We ran DFT-PBE on the (110) surface of tetragonal SiS2 (I-42d) (10.0 Å film) and found that its electron affinity (EA) is 4.3 eV.
We ran PBE+D3(BJ) on a (11-20) slab of AsGaIn2N2 (P3m1) (7.2 Å film) and found that its electron affinity (EA) is 4.3 eV.